{"formula": "solution-phase exchange [Ge(H3SiO4)(OH)4]⁻ + H4SiO4 ⇄ [Ge(H3SiO4)2(OH)3]⁻ + H2O (solvent: water)", "case": "ligand, in any protonation state: silicate", "xc": "PBE0-D3(BJ)/SMD//B3LYP-D4 with no outer waters", "remark": "not checked against measurements, and ωB97M-V/SMD's mean absolute error on binding constants is 9.3 log units", "log K value for the reaction at 25 °C": 1.2}
{"formula": "second transition state in the aqueous cleavage of the Si-N bond of Si(NHSiH3)F2-NHSiH3 (a silicon nitride cluster model) by HF2⁻ with NH4⁺", "case": "3 further explicit waters, etchant at 1 mol/L, its parts already together, associative path; at this point: 2 H transfers", "xc": "ωB97M-V/SMD//B3LYP-D4", "Wiberg bond order between the central Si and the leaving N": 0.79, "intrinsic atomic orbital partial charge on the central silicon atom [e]": 1.92, "net atomic charge of the leaving N from IAO population analysis [e]": -1.19}
{"formula": "Pb single atom on free-standing 1L 1H-MoS2 with three S column vacancies about one ring", "case": "transition-state structure for through-plane migration across the sheet", "xc": "r2SCAN+rVV10", "absolute out-of-plane displacement from the sheet mid-plane [Å]": 0.00, "net Bader charge of Pb [e]": -0.59, "local magnetic moment on the Pb atom from Hirshfeld partitioning [μ_B]": 0.04, "N↑ − N↓ [μ_B]": 0.0, "minimum Pb–Mo separation [Å]": 2.56, "E_def(sheet) [eV]": 3.38}
{"formula": "non-crystalline In–Ga–Zn oxide with [In]:[Ga]:[Zn] = 4:2:3", "case": "In atom (bonded to 5 O; to 6 O without the defect; 2.52 Å from the defect) at an O vacancy holding two H (charge 0; as two H on metals; the missing O was bonded to 1 In, 1 Ga and 2 Zn; nearest metals Ga at 1.6 Å, Zn at 1.9 Å, In at 2.5 Å, Zn at 2.7 Å and Zn at 3.4 Å)", "xc": "r2SCAN", "remark": "not checked against measurements; a learned potential made the glass; with the core hole its sign may differ", "initial-state indium 1s core-electron binding energy minus its mean value in the film without defects [eV]": 0.04, "initial-state contribution to the In 1s binding energy shift, referenced to the same atom with no defect present [eV]": 0.11}
{"formula": "bare Rh(111) substrate", "case": "ordered monolayer of the phosphonic acid C12H11O3P (R-PO(OH)2 → RPO3H* + ½ H2, R = biphenyl-4-yl), 3.22 molecules per square nanometre, with 1 in the computational cell", "xc": "optB88-vdW on rev-vdW-DF2 geometries", "remark": "this kind of calculation missed its lab check; such changes were mostly too negative; noisy by about 0.05 eV", "work function shift relative to the uncoated surface [eV]": -1.31}
{"formula": "bare Pd(111)", "case": "Mg atom (in C5H5Mg; bonded to 5 C, and to 3 Pd of the surface) of reacted MgCp2 (split into C5H5Mg (on Pd) and C5H5 (on Pd)), coverage 0.95 per nm²", "xc": "RPBE ΔSCF on r2SCAN+rVV10 geometries", "remark": "its lab check passed, but had no case like this; its calibration, in a metal, may not carry over; other products may be lower", "BE(Mg 2p3/2) relative to the Fermi edge with single-line experimental calibration [eV]": 49.37}
{"formula": "superlattice of alternating (110) layers of perovskite SrTiO3 and SrSnO3", "case": "1/1 cation-layer period, stress-free, P21 symmetry", "xc": "r2SCAN+rVV10", "remark": "not checked against measurements", "average length of the bonds to strontium [Å]": 2.724, "shortest Sr–X bond (X = any bonded atom) [Å]": 2.511, "ECoN(Sr)": 10.0, "maximum Sr displacement from the ideal position [Å]": 0.09, "average length of the bonds to tin [Å]": 2.040, "shortest Sn–X bond (X = any bonded atom) [Å]": 2.021}
{"formula": "amorphous In-Ga-Zn oxide (In:Ga:Zn = 1:4:1)", "case": "Ga atom (bonded to 4 O; 3.36 Å from the defect) at interstitial H (charge -1; as H on metal; nearest metals Ga at 1.7 Å, Zn at 1.9 Å, Ga at 2.5 Å, Ga at 2.6 Å and Ga at 3.2 Å)", "xc": "HSE06 on r2SCAN geometries", "remark": "such values missed their lab check; a learned potential made the glass; usually not the lowest form at this charge", "⁷¹Ga quadrupolar coupling constant C_Q [MHz]": -18.5}
{"formula": "wurtzite ZnO", "sg": "P63mc", "case": "Al on Zn's site next to Cu on Zn's site, charge +1, spin 1/2, about Cs symmetry, nucleus: Zn with 4 O at 1.96 to 1.97 Å, 3.28 Å from the atom with the most spin, mean of 2 alike", "xc": "DD-PBE0 on HSE06 geometries", "⁶⁷Zn quadrupolar coupling constant CQ [MHz]": 2.51, "site spin magnetisation (Voronoi-cell integration) [electrons]": -0.001}
{"formula": "trimolybdenum silicide", "sg": "No. 223", "case": "substitutional Li impurity at the Mo site (Li_Mo)", "xc": "PBEsol on r2SCAN geometries", "remark": "not checked against measurements", "defect formation energy of dissolved Li, chemical potentials fixed by bulk Li and bulk Mo [eV]": 1.24}
{"formula": "a Ga vacancy near the interface of Al2SiO5 on GaN(0001)", "case": "6.1 Å into the GaN from interface 1, the Ga face, (0001), of GaN against Al2SiO5, at a site bonded to 4 N", "xc": "HSE06", "remark": "one site in one model; the defect moves or rebonds away from this site; not converged with the cell's size; this method missed its lab check", "Et − Ev (+3/+2), GaN [eV]": 0.98, "trap level (+3/+2) below EC of GaN [eV]": 2.23, "ε(+3/+2) − E_VBM, a-Al2SiO5 [eV]": 1.76, "trap depth below the conduction band of amorphous Al2SiO5, +3/+2 transition [eV]": 3.95}
{"formula": "non-crystalline In–Ga–Zn oxide with [In]:[Ga]:[Zn] = 10:1:1", "case": "O atom (bonded to 3 In; to 4 In without the defect; 3.04 Å from the defect) at an O vacancy holding one H (charge +1; as H on metal; the missing O was bonded to 3 In and 1 Ga; nearest metals Ga at 1.9 Å, In at 2.3 Å, In at 2.5 Å, In at 2.8 Å and In at 3.5 Å)", "xc": "LAK on r2SCAN geometries", "remark": "such values missed their lab check; a learned potential made the glass", "C_Q(¹⁷O) [MHz]": 3.16}